DFT results

| Formula | Space group | Case | Method | Result |
|---|---|---|---|---|
| trigonal Fe₂AgGe | P3̄ | - | r²SCAN | density 8.61 g/cm³; energy above competing phases 62 meV/atom; cohesive energy 4.01 eV/atom; states at Fermi level 0.39 per eV per atom |
| rhombohedral Ti₁₅FeC₁₅N | R3̄m | double counting: fixed, bands: pbesol, kelvin: 600 | PBEsol+DMFT at 600 K with a fixed double counting, paramagnetic | paramagnet's gap by DMFT 0.0 eV; mass enhancement by DMFT 1.53; electronic heat capacity coefficient γ by DMFT, per formula unit 39.5 mJ/(mol K²); paramagnet's largest lasting local moment along one axis by DMFT 0.98 μB; largest instantaneous local moment along one axis by DMFT 1.88 μB |
| L12-ordered Fe₃Pt | - | - | r²SCAN | formation energy -0.2 eV per atom |
| MgBe2As2 | P-3m1 | - | r²SCAN | bulk modulus 82 GPa |
| tetragonal KSrNbVO₆ | I4₁22 | - | r²SCAN | density 5.02 g/cm³; energy above competing phases 42 meV/atom; cohesive energy 5.96 eV/atom; states at Fermi level 0.09 per eV per atom |
| cubic BaMnIn₃ | Pm3̄m | - | r²SCAN | largest atomic moment 3.18 μB; magnetisation 0.00 T; size of the spin polarisation at Fermi level 0.00 %; lead of parallel spins over the best other order -333 meV per magnetic atom |
| hexagonal NaRaP | P6̄2m | - | the RPA on a second structure type (on r2SCAN's orbitals) | relative energy of the half-Heusler form by the RPA 68 meV per atom; absolute RPA energy difference from the half-Heusler form 68 meV per atom |
| monoclinic YCo₃Ti₂N₄ | C2/m | - | r²SCAN | density 6.24 g/cm³; energy above competing phases 108 meV/atom; states at Fermi level 0.33 per eV per atom |
| orthorhombic CoRhBi₃ | Cmmm | - | DFT-LDA | magnetic moment 0.0 μB per atom |
| trigonal MoSeF₇ | P3m1 | - | r2SCAN+U+rVV10 | volume 16 Å³ per atom |
| NiMnRuO4 | Imma | - | r2SCAN+U | largest atomic moment 3.99 μB; magnetisation 0.74 T; lead of parallel spins over the best other order -109 meV per magnetic atom |
| ScTiCo6 | Fm-3m | - | r²SCAN | shear modulus 61 GPa; Young's modulus 164 GPa |